Computed values

Compound  Space group  System  Theory  Remark  Result
SnAg₅Sc₆  Immm, #71  (001) face, 14.4 Å film  rev-vdW-DF2  -  work function Φ 3.8 eV
Zn₅CdMg₂O₈  P3m1, #156  neutral Zn antisite on the Mg site (site 1 of 2), 48-atom cell, from the pure elements  r²SCAN+D3(BJ)+SOC  doubtful: it includes the strain energy of another functional's geometry  energy of formation 2.5 eV
FeCoTe4  P2/m  sheet, 1 layer  r2SCAN  -  magnetization M 0.4 Bohr magnetons per atom
Ta3Nb2TiC6  P-1  neutral C vacancy (next to 2 Nb, 3 Ta and 1 Ti), 24-atom cell, from the pure elements  r²SCAN+SOC  doubtful: it includes the strain energy of another functional's geometry  energy of formation 0.7 eV
Cr₅B₆  Cmmm, #65  Fe substitutional on Cr (site 2 of 3), 1 in 20  PBEsol  -  electronic density of states near the Fermi level (within about 0.4 eV) 0.658 states/eV per atom; spin polarization near EF 1.27 %; total spin magnetic moment of the cell 2.307 μB; max. atomic spin moment ms 1.394 μB
SrMgPd2Ga  I-4m2  (100) surface, 6.3 Å film  HISS+SOC  -  computed electronic band gap 0.0 eV
Ga₅InN₅Sb  P3m1, #156  P substitutional on N (site 3 of 5), 1 in 15  SOGGA  doubtful: it includes the strain energy of another functional's geometry  substitution energy E_sub 0.9 eV
Rh₄MgGe₆  I-42m, #121  (001) face, 13.6 Å film  r2SCAN  -  mean nearest-neighbour (NN) spacing 2.455 Å; extent of the slab's atomic coordinates along the surface normal 12.89 Å; minimum nearest-neighbour distance 2.347 Å
TaSn2S4Se2  P1  -  HSE06+D3(BJ)  -  electronic density of states near the Fermi level (within about 0.4 eV) 0.150 states/eV per atom
KCsSiH₆  F-43m, #216  In substitutional on Si, 1 in 8  r2SCAN  -  substitution energy E_sub 3.2 eV
γ-Ti₃O₅  C2/c, #15  W substitutional on Ti (site 1 of 2), 4.17% W  HSE06  doubtful: the cell isn't fully relaxed  electronic density of states near the Fermi level (within about 0.4 eV) 0.119 states/eV per atom
SnCd₂GeAs₄  I-4, #82  neutral vacancy on the Cd sublattice (site 2 of 2), 32-atom cell, from the pure elements  BEEF-vdW  doubtful  energy of formation 1.9 eV
Pt2Pd2Ni5  C2/m  -  PBEsol  -  magnetization M 0.6 Bohr magnetons per atom
SnCu₂S₃  Imm2, #44  (010) face, 22.8 Å film  r²SCAN-L  -  electronic density of states near the Fermi level (within about 0.2 eV) 0.042 states/eV per atom
GaAl₂Zn₃Ir₆  Cmmm, #65  -  OFR2  -  average volume per atom 13 A^3/atom
Al₂Tm  Fd-3m, #227  neutral vacancy on the Tm sublattice, 24-atom cell  HSE12s  -  total spin magnetic moment of the cell 14.57 μB; max. atomic spin moment ms 2.060 μB
Cu₂CaO₃  Pmmn, #59  Sc substitutional on Ca, 1 in 8  r2SCAN  -  unit-cell parameter a 4.150 Å; unit cell dimension b 9.852 Å; c lattice constant 3.528 Å; avg. dopant–NN distance (6 neighbors) 2.147 Å; ΔV_atom/V_atom -1.534 %
Ca3Pd2Ag7  R-3m  Co substituting for Pd, 16.7% Co  r2SCAN  doubtful: the cells may be in different spin or electronic states, so their differences needn't come from the stated change  unit-cell parameter a 5.558 Å; c lattice constant 27.61 Å; avg. dopant–NN distance (6 neighbors) 2.756 Å; ΔV_atom/V_atom 0.065 %
MgSnFeF6  C2  (100) surface, 7.9 Å film  HSE12s  -  max. atomic spin moment ms 3.598 μB
In₂CuSe₃Cl  P1, #1  neutral vacancy on the In sublattice (site 2 of 2), 35-atom cell, from the pure elements  r²SCAN+rVV10  doubtful: it includes the strain energy of another functional's geometry  energy of formation 2.8 eV
BaTaRhO6  P312  (11-20) surface, 7.9 Å film  PBEsol  -  E_vac − E_VBM 5.8 eV
InCdPS  R3m, #160  (11-20) face, 4.1 Å film  AM05  -  surface energy 0.4 J/m2
BiHgAs  P3m1, #156  (11-20) face, 8.2 Å film  r2SCAN  -  conduction band minimum below the vacuum level 3.7 eV
AlIn₄P₂Sb₃  C2, #5  -  PBEsol+D3  doubtful: it includes the strain energy of another functional's geometry  ΔHf -0.1 eV atom⁻¹